crystal	symmetry	case	method	nearest-neighbor distance of Ge at the dislocation core, charge state 0 [Å]	Löwdin Q(Ge), core site, charge state 0 [e]	distance from the dislocation core center to the most stable site, q = 0 [Å]	excess Voronoi cell volume in the defect-free core at its preferred segregation site (charge state 0) [%]
Si	No. 227	germanium interstitial at the 90° Shockley partial, Burgers vector 1/6⟨112⟩, line along ⟨110⟩, glide plane (111), core structure: glide set, with the single-period reconstruction, one defect per 15.4 Å of line	r²SCAN	2.40	-0.07	3.2	3.1